crystal; space group; case; method; result
AgSnO(PO₄); C2/c; N-for-O substitution (N_O), 8f (0.09, 0.22, 0.63); r2SCAN with HSE06 band edges; "zero-phonon line energy E_ZPL for capture of an electron by the defect with charge 0 1.37 eV; relaxation energy E_rel (electron capture, initial charge 0) 0.82 eV; avg. phonon energy (e⁻ capture at q = 0) 72 meV; Huang–Rhys factor S (lower bound, electron capture, q = 0) 11.5; classical ΔEb for nonradiative electron capture at charge 0 0.09 eV"
Sr₅Ti₂N₆; C2/c; N-site vacancy (V_N), 8f (0.06, 0.48, 0.38); r2SCAN with HSE06 band edges; "zero-phonon line energy E_ZPL for capture of an electron by the defect with charge +2 1.41 eV; relaxation energy E_rel (electron capture, initial charge +2) 0.44 eV; avg. phonon energy (e⁻ capture at q = +2) 48 meV; Huang–Rhys factor S (lower bound, electron capture, q = +2) 9.1; classical ΔEb for nonradiative electron capture at charge +2 0.53 eV; emission maximum assuming radiative electron capture by a center of charge +2 0.97 eV"
LiVO₂(TeO₃); P2₁2₁2₁; Mg-for-Li substitution (Mg_Li); r2SCAN with HSE06 band edges; "zero-phonon line energy E_ZPL for capture of a hole by the defect with charge 0 2.75 eV; Franck-Condon shift dFC for capture of a hole by a center of charge 0 1.05 eV; average vibrational quantum for hole capture by a center of charge 0 59 meV; lower bound on the Huang–Rhys factor S for hole capture in charge state 0 17.7; ΔEb (classical, nonradiative hole capture, q = 0) 0.69 eV; photoluminescence peak energy for radiative recombination of a valence-band hole with the defect in charge state 0 1.70 eV"
Cd4BeS5; I-4; S vacancy, site 2c at 0 0.5 0.25; r2SCAN with HSE06 band edges; "zero-phonon line energy E_ZPL for capture of a hole by the defect with charge +1 1.68 eV; Franck-Condon shift dFC for capture of a hole by a center of charge +1 1.12 eV; average vibrational quantum for hole capture by a center of charge +1 14 meV; lower bound on the Huang–Rhys factor S for hole capture in charge state +1 82.1; ΔEb (classical, nonradiative hole capture, q = +1) 0.07 eV"